Computed values

AuTa₄ (Fmmm) by BEEF-vdW => computed VBM–CBM gap 0.00 eV
ordered In₀.₈Ga₀.₂P₀.₈As₀.₂ (Imm2), (100)-oriented surface, 4.1 Å slab by DFT-PBEsol => computed VBM–CBM gap 1.17 eV
Sn₅MgTe₆ (C2/m), (010)-oriented surface, 6.6 Å slab by DFT-HSE06 => computed VBM–CBM gap 0.00 eV
NiPt₈ (I4/mmm) by optB88-vdW => computed VBM–CBM gap 0.00 eV
RuLaGe₃ (I4mm), (100)-oriented surface, 8.8 Å slab by DFT-HSE06 => computed VBM–CBM gap 0.00 eV
MnCo4Ni4 (I4/mmm) by HSE12 => computed VBM–CBM gap 0.00 eV
PbAt2 (P63mc) by HISS+SOC => computed VBM–CBM gap 0.82 eV
MgLiCl₂Br (P2₁/m), (010)-oriented surface, 9.4 Å slab by DFT-HSE06 => computed VBM–CBM gap 5.83 eV
laurionite-type SrHOI by DFT-PBEsol => computed VBM–CBM gap 3.82 eV
Be2Re (P63/mmc) by HISS => computed VBM–CBM gap 0.00 eV
GeSi5 (P2/c), (001) surface, 16.4 Å film, hydrogen-capped by DFT-HSE06 (remark: doubtful: the cell's symmetry or starting geometry may have kept it from a lower structure) => computed VBM–CBM gap 1.41 eV
Zr₄GeC₂As (P6̄m2) by DFT-HSE06 => computed VBM–CBM gap 0.00 eV
BiTlRbCs (Imm2), (010)-oriented surface, 15.7 Å slab by DFT-HSE06 => computed VBM–CBM gap 0.35 eV
ordered HMg₀.₅Hg₀.₅OF (Pm) by DFT-HSE06 => computed VBM–CBM gap 3.05 eV
AlCo₃Nb₂ (P6₃/mmc), (101̄0)-oriented surface, 8.4 Å slab by DFT-HSE06 => computed VBM–CBM gap 0.00 eV
MgPb₂N₆Ge₆O₆ (R3̄) by HSE12s => computed VBM–CBM gap 4.27 eV